With r2SCAN meta-GGA, we obtain for SrMg$_{2}$Pt [Cmcm, #63] a resistivity times mean free path along worst axis of 26.7 ×10⁻¹⁶ Ω m².

With r2SCAN meta-GGA, we obtain for Sc$_{2}$AgAl$_{9}$ [P4/mmm, #123] a resistivity times mean free path along worst axis of 21.7 ×10⁻¹⁶ Ω m².